Calculations on an O atom (bonded to 2 In and 2 Zn; 3.20 Å from the defect) at an O vacancy with one H 2.6 Å away (charge -1; as H on metal; the missing O was bonded to 2 In and 2 Zn; the metals nearest to the vacant site are Zn at 1.6 Å, In at 1.9 Å, In at 2.1 Å, Zn at 2.5 Å and Zn at 3.5 Å) in amorphous indium gallium zinc oxide with an atomic ratio of In:Ga:Zn = 2:1:1 with DFT (r2SCAN) (remark: not checked against measurements; a learned potential made the glass; metals trap two of the electrons, and in HSE06 such forms are almost never as stable as charge +1; without the cell's charged background, about 0.2 eV higher per unit of positive charge; with the core hole its sign may differ) yield a ΔEB(O 1s, initial state) with respect to the pristine-film O average of 0.29 eV and an initial-state oxygen 1s core-electron binding energy minus that of the same atom without the defect of 0.07 eV.
With DFT (r2SCAN), we obtain for an O atom (bonded to 3 Ga; 3.23 Å from the defect) at interstitial H (charge -1; as a hydroxyl; nearest metals Ga at 2.5 Å, Zn at 2.6 Å, Ga at 2.7 Å, Zn at 2.8 Å and Ga at 3.0 Å) in amorphous Ga-Zn oxide (Ga:Zn = 5:1) (remark: not checked against measurements; a learned potential made the glass; metals trap two of the electrons; without the cell's charged background, about 0.2 eV higher per unit of positive charge; with the core hole its sign may differ) a ΔEB(O 1s, initial state) with respect to the pristine-film O average of -0.45 eV and an initial-state oxygen 1s core-electron binding energy minus that of the same atom without the defect of -0.22 eV.
Calculations on an O atom (bonded to 2 In and 2 Ga; 3.61 Å from the defect) at an O vacancy with one H 4.0 Å away (charge +1; as H on metal; the missing O was bonded to 1 In and 2 Zn; the metals nearest to the vacant site are Zn at 1.8 Å, In at 2.2 Å, Zn at 2.3 Å, In at 2.8 Å and Ga at 3.1 Å) in a-InGaZnO₄ (cooling rate 270 K/ps) with DFT (r2SCAN) (remark: not checked against measurements; a learned potential made the glass; includes a lasting rearrangement of the glass; without the cell's charged background, about 0.2 eV higher per unit of positive charge; with the core hole its sign may differ) yield a ΔEB(O 1s, initial state) with respect to the pristine-film O average of 0.20 eV and an initial-state oxygen 1s core-electron binding energy minus that of the same atom without the defect of -0.36 eV.
With DFT (r2SCAN), we obtain for an O atom (bonded to 2 Ga and 1 Zn; 3.17 Å from the defect) at an O vacancy holding one H (charge -1; as H on metal; the missing O was bonded to 2 Ga and 1 Zn; nearest metals Ga at 1.2 Å, Ga at 1.7 Å, Zn at 2.7 Å, Ga at 3.5 Å and Zn at 3.6 Å) in amorphous Ga-Zn oxide (Ga:Zn = 1:1) (remark: not checked against measurements; a learned potential made the glass; metals trap two of the electrons; without the cell's charged background, about 0.2 eV higher per unit of positive charge; with the core hole its sign may differ) a ΔEB(O 1s, initial state) with respect to the pristine-film O average of -0.09 eV and an initial-state oxygen 1s core-electron binding energy minus that of the same atom without the defect of -0.16 eV.
With DFT (r2SCAN), we obtain for an O atom (bonded to 3 Ga; 3.73 Å from the defect) at interstitial H (charge -1; as H on metal; nearest metals Ga at 1.6 Å, Ga at 2.0 Å, Ga at 3.1 Å, Ga at 3.6 Å and Ga at 3.6 Å) in Ga₂O₃ in the amorphous state (remark: not checked against measurements; a learned potential made the glass; usually not the lowest form at this charge; without the cell's charged background, about 0.2 eV higher per unit of positive charge; with the core hole its sign may differ) a ΔEB(O 1s, initial state) with respect to the pristine-film O average of 0.55 eV and an initial-state oxygen 1s core-electron binding energy minus that of the same atom without the defect of -0.05 eV.
Calculations on an O atom (bonded to 2 In and 1 Ga; 3.86 Å from the defect) at an O vacancy (charge +2; the missing O was bonded to 1 In and 3 Ga; nearest metals Ga at 2.2 Å, Ga at 2.3 Å, Ga at 2.3 Å, In at 2.7 Å and Ga at 3.0 Å) in amorphous In-Ga oxide (In:Ga = 1:1) with DFT (r2SCAN) (remark: not checked against measurements; a learned potential made the glass; without the cell's charged background, about 0.2 eV higher per unit of positive charge; with the core hole its sign may differ) yield a ΔEB(O 1s, initial state) with respect to the pristine-film O average of 0.27 eV and an initial-state oxygen 1s core-electron binding energy minus that of the same atom without the defect of 0.36 eV.
With DFT (r2SCAN), we obtain for an O atom (bonded to 2 In and 1 Ga; 3.68 Å from the defect) at interstitial H (charge -1; as a hydroxyl; nearest metals In at 2.6 Å, Ga at 2.6 Å, In at 2.7 Å, Ga at 2.8 Å and In at 2.8 Å) in amorphous indium gallium zinc oxide with an atomic ratio of In:Ga:Zn = 2:3:1 (remark: not checked against measurements; a learned potential made the glass; metals trap two of the electrons, and in HSE06 such forms are almost never as stable as charge +1; includes a lasting rearrangement of the glass; without the cell's charged background, about 0.2 eV higher per unit of positive charge; with the core hole its sign may differ) a ΔEB(O 1s, initial state) with respect to the pristine-film O average of -0.49 eV and an initial-state oxygen 1s core-electron binding energy minus that of the same atom without the defect of -0.40 eV.
With DFT (r2SCAN), we obtain for an O atom (bonded to 3 In and 1 Zn; 3.84 Å from the defect) at interstitial H (charge +1; as a hydroxyl; nearest metals In at 2.5 Å, Zn at 2.5 Å, In at 2.6 Å, In at 2.8 Å and In at 3.0 Å) in amorphous indium gallium zinc oxide with an atomic ratio of In:Ga:Zn = 4:1:1 (remark: not checked against measurements; a learned potential made the glass; without the cell's charged background, about 0.2 eV higher per unit of positive charge; with the core hole its sign may differ) a ΔEB(O 1s, initial state) with respect to the pristine-film O average of -0.19 eV and an initial-state oxygen 1s core-electron binding energy minus that of the same atom without the defect of 0.07 eV.
With DFT (r2SCAN), we obtain for an O atom (bonded to 1 Ga and 3 Zn; 2.43 Å from the defect) at an O vacancy holding one H (charge -1; as H on metal; the missing O was bonded to 1 Ga and 3 Zn; nearest metals Zn at 1.8 Å, Zn at 1.9 Å, Ga at 2.3 Å, Zn at 2.4 Å and Zn at 3.3 Å) in amorphous gallium-zinc oxide (1:2 Ga:Zn) (remark: not checked against measurements; a learned potential made the glass; metals trap two of the electrons, and in HSE06 such forms are almost never as stable as charge +1; includes a lasting rearrangement of the glass; without the cell's charged background, about 0.2 eV higher per unit of positive charge; with the core hole its sign may differ) a ΔEB(O 1s, initial state) with respect to the pristine-film O average of -0.07 eV and an initial-state oxygen 1s core-electron binding energy minus that of the same atom without the defect of 0.14 eV.
Calculations on an O atom (bonded to 3 Ga; 2.07 Å from the defect) at an O vacancy holding two H (charge +2; as one H on metal and a hydroxyl; the missing O was bonded to 3 Ga; nearest metals Ga at 1.9 Å, Ga at 1.9 Å, Ga at 3.1 Å, Ga at 3.8 Å and Ga at 3.9 Å) in amorphous indium-gallium oxide (1:5 In:Ga) with DFT (r2SCAN) (remark: not checked against measurements; a learned potential made the glass; without the cell's charged background, about 0.2 eV higher per unit of positive charge; with the core hole its sign may differ) yield a ΔEB(O 1s, initial state) with respect to the pristine-film O average of 0.51 eV and an initial-state oxygen 1s core-electron binding energy minus that of the same atom without the defect of 0.48 eV.
Calculations on an O atom (bonded to 2 In, 1 Ga and 1 Zn; 3.37 Å from the defect) at an O vacancy holding one H (charge -1; as H on metal; the missing O was bonded to 2 Ga and 1 Zn; nearest metals Ga at 1.5 Å, Ga at 1.5 Å, Zn at 2.1 Å, Zn at 3.5 Å and Zn at 3.6 Å) in amorphous In-Ga-Zn oxide (In:Ga:Zn = 1:4:1) with DFT (r2SCAN) (remark: not checked against measurements; a learned potential made the glass; metals trap two of the electrons, and in HSE06 such forms are almost never as stable as charge +1; without the cell's charged background, about 0.2 eV higher per unit of positive charge; with the core hole its sign may differ) yield a ΔEB(O 1s, initial state) with respect to the pristine-film O average of -0.53 eV and an initial-state oxygen 1s core-electron binding energy minus that of the same atom without the defect of -0.02 eV.
With DFT (r2SCAN), we obtain for an O atom (bonded to 2 In and 1 Ga; 2.74 Å from the defect) at interstitial H (charge +1; as a hydroxyl; nearest metals Zn at 2.4 Å, Ga at 2.5 Å, Zn at 2.5 Å, In at 2.9 Å and In at 3.1 Å) in amorphous indium gallium zinc oxide with an atomic ratio of In:Ga:Zn = 3:2:1 (remark: not checked against measurements; a learned potential made the glass; without the cell's charged background, about 0.2 eV higher per unit of positive charge; with the core hole its sign may differ) a ΔEB(O 1s, initial state) with respect to the pristine-film O average of 0.05 eV and an initial-state oxygen 1s core-electron binding energy minus that of the same atom without the defect of -0.05 eV.